Simulation summary

According to PET-MAD-S 1.6 (machine-learned potential), Ag2Mg2Sr3P4 in P-3m1, No. 164 has a minimum optical phonon frequency ω_min at the Γ point (imaginary modes negative) of 57.44 cm-1. At the HSE06+D3(BJ) level, Nb2PtS4Se2 in C2/m, No. 12 (+1.2% biaxial strain in the (010) plane) shows a calculated E_g of 0.00 eV. At the r2SCAN-L level, MgLi2GeS4 in I-42m (on the lattice of MgLi2SnS4) shows a calculated E_g of 2.65 eV. At the DFT (r2SCAN) level, Mn6CN2 in P-31m, No. 162 (remark: doubtful) shows a B_0 of 177 GPa. At the DFT (r2SCAN) level, Hf2Pt2Co2ZnGa in P-4m2 (at 4.5 GPa) (remark: doubtful) shows a mean atomic volume of 14.8 Å³ per atom. At the PET-OMat-S (machine-learned potential) level, Al8Ta in I4/mmm, No. 139 shows a mean atomic volume of 16.6 Å³ per atom. At the DFT (LDA) level, Ti2HfSi3 in P-1, No. 2 shows a density of states within about 0.4 eV of the Fermi energy of 0.437 states/eV per atom. At the DFT (r2SCAN) level, Mo3Ti5 in P4/mmm, No. 123 shows an a-axis lattice constant of 3.222 Å, a unit-cell parameter c of 12.54 Å, a ρ_calc of 6.725 g/cc, a mean nearest-neighbor separation of 2.683 Å, a shortest Ti–X distance (X in the first shell) of 2.646 Å and a maximum first-shell Ti–neighbour separation r_max of 3.313 Å. According to hybrid DFT (HSE06), BiRbS2 in R3m, No. 160 has a mean atomic volume of 28.9 Å³ per atom. According to DFT (LDA), Be3Cd3S2Se4 in P3m1, No. 156 (remark: doubtful: it includes the strain energy of another functional's geometry) has a ΔH_f of -0.62 eV/atom. At the rev-vdW-DF2 level, AgTa4 in I4/m, No. 87 shows a density of states within about 0.2 eV of the Fermi energy of 0.828 states/eV per atom. According to rVV10, C5FeS5 in C2/c, No. 15 has a mean atomic volume of 22.2 Å³ per atom.